Calculated properties

Formula	Symmetry	Case	Method	Remark	Result
MgScZr2	Pmm2, orthorhombic	neutral Mg-on-Zr antisite defect (Mg_Zr) (next to 4 Mg, 2 Sc and 6 Zr), 32-atom cell	r2SCAN	-	density of states within about 0.4 eV of the Fermi level 1.053 states/eV per atom
CuRbTe3	C2/c, monoclinic	Zn on the Cu site (Zn_Cu), 1 in 6	r2SCAN	doubtful	density of states within about 0.4 eV of the Fermi level 0.345 states/eV per atom
SrMg6Al2	P4/mmm	-	HISS	-	density of states within about 0.4 eV of the Fermi level 0.369 states/eV per atom
AgGa2La2	C2/m, monoclinic	-	r2SCAN	-	density of states within about 0.4 eV of the Fermi level 0.736 states/eV per atom
InZnZr2	P4/mmm, tetragonal	neutral In self-interstitial (In_i), 32-atom cell	LDA	doubtful: a label or description may not fit the structure that was computed	density of states within about 0.4 eV of the Fermi level 0.770 states/eV per atom
Ni3Sn	I4/mmm, tetragonal	Bi on the Sn site (Bi_Sn), 1 in 8	r2SCAN+SOC	-	density of states within about 0.4 eV of the Fermi level 0.895 states/eV per atom
Ga2NiRh4Y	P4/mmm, tetragonal	neutral missing Rh atom (v_Rh), 32-atom cell	PBEsol	-	density of states within about 0.4 eV of the Fermi level 0.739 states/eV per atom; spin polarisation near the Fermi level -21.58 %; net spin moment of the cell 3.579 μB; largest spin moment on one atom 0.557 μB
Cu3Pd7	C2/m, monoclinic	neutral missing Pd atom (v_Pd) (site 2 of 4), 30-atom cell	BEEF-vdW	-	density of states within about 0.4 eV of the Fermi level 1.032 states/eV per atom
CaIn6Sn	P4/mmm, tetragonal	-	N12	doubtful	density of states within about 0.4 eV of the Fermi level 0.432 states/eV per atom
Cu9Zn2Ge	P4/mmm	neutral B interstitial, 48-atom cell	LDA	-	density of states within about 0.4 eV of the Fermi level 0.258 states/eV per atom
MnSnSe4	P-1	-	HSE06	-	density of states within about 0.4 eV of the Fermi level 0.138 states/eV per atom; spin polarisation near the Fermi level 69.62 %; largest spin moment on one atom 3.816 μB
C15 Cr2Ti	-	Si on the Cr site (Si_Cr), 1 in 16	HSE06	-	density of states within about 0.4 eV of the Fermi level 0.549 states/eV per atom